monoclinic Bi1 I1 Se1 (P21/m, monoclinic); HSE06+D3; cell parameter a 6.931 Å; b lattice parameter 4.231 Å; c-axis length 7.532 Å; density ρ 6.245 g/cm3; mean NN distance 2.931 Å; conventional unit-cell parameter β 92.73 deg; vs experimental value: Bi1 I1 Se1 (Pnma): density 7.16 g/cm³ (298 K, X-ray)
orthorhombic B4 Hf1 Nb2 (Immm, orthorhombic), carbon at the boron position (9-fold site), 1 of 20 replaced; r²SCAN; cell parameter a 3.149 Å; b lattice parameter 3.358 Å; c-axis length 14.15 Å; mean distance between the dopant and its 2 nearest neighbours 1.797 Å; atomic volume change ΔΩ/Ω_0 -0.570 %
tetragonal Ba4 Mg3 (I4/mmm, tetragonal), lanthanum at the barium position (4-fold site), 1 of 20 replaced; r²SCAN; cell parameter a 4.248 Å; c-axis length 34.98 Å; mean distance between the dopant and its 4 nearest neighbours 3.454 Å; atomic volume change ΔΩ/Ω_0 -1.798 %
SrCdSbBr (R-3m); r2SCAN+D3(BJ); cell parameter a 4.734 Å; c-axis length 39.46 Å
BaPd4B (Pnma), Ag substituting for Pd (11-fold site), 1 in 16; r²SCAN; cell parameter a 6.136 Å; b lattice parameter 5.665 Å; c-axis length 12.14 Å; average distance from the dopant site to its nearest neighbor 2.436 Å; atomic volume change ΔΩ/Ω_0 1.059 %
monoclinic Hg3 S4 Se2 Zn3 (Cm, monoclinic), lithium at the mercury position (site 2 of 3), 1 of 9 replaced; r²SCAN; cell parameter a 14.99 Å; b lattice parameter 3.963 Å; c-axis length 9.748 Å; mean distance between the dopant and its 4 nearest neighbours 2.442 Å; atomic volume change ΔΩ/Ω_0 -1.692 %
monoclinic Ba2 Hf1 Li2 S5 (C2/m, monoclinic); PBEsol; cell parameter a 13.47 Å; b lattice parameter 3.957 Å; c-axis length 9.611 Å; density ρ 4.638 g/cm3; mean NN distance 2.527 Å; mean Li–neighbor distance (4 nearest neighbors) 2.389 Å
orthorhombic O4 Sc1 Ta1 (Pmn21, orthorhombic); r²SCAN; cell parameter a 3.919 Å; b lattice parameter 6.332 Å; c-axis length 9.413 Å
tetragonal C1 Hf2 N3 Ti2 (P4/mmm, tetragonal), boron at the carbon position, 1 of 4 replaced; r²SCAN; cell parameter a 4.417 Å; c-axis length 4.452 Å; mean distance between the dopant and its 6 nearest neighbours 2.228 Å; atomic volume change ΔΩ/Ω_0 0.601 %
V2GaC MAX phase, iridium at the gallium position, doped with 25% iridium; r²SCAN; cell parameter a 2.891 Å; c-axis length 12.87 Å; mean distance between the dopant and its 12 nearest neighbours 2.784 Å; atomic volume change ΔΩ/Ω_0 -1.153 %
tetragonal Al1 N2 Sc1 (P4mm, tetragonal), titanium at the scandium position (site 1 of 3), 1 of 12 replaced; r²SCAN; cell parameter a 3.056 Å; c-axis length 12.69 Å; mean distance between the dopant and its 6 nearest neighbours 2.098 Å; atomic volume change ΔΩ/Ω_0 -1.045 %
rhombohedral La2 Mg1 O6 Sn1 (R-3, rhombohedral), hafnium at the lanthanum position, 1 of 6 replaced; r²SCAN; cell parameter a 5.690 Å; c-axis length 14.04 Å; mean distance between the dopant and its 3 nearest neighbours 1.993 Å; atomic volume change ΔΩ/Ω_0 1.827 %